Computed values

Cu3Au3Ga2 (Fmmm) | MS2 (remark: doubtful: it includes the strain energy of another functional's geometry) | energy of mixing from Cu3Ga and Au3Ga in the Pm-3m structure -3.977 meV/atom
CuAu5Ga2 (I4/mmm) | r²SCAN (remark: doubtful: the cell and its end members may not have kept one structure) | energy of mixing from Cu3Ga and Au3Ga in the Pm-3m structure 3.950 meV/atom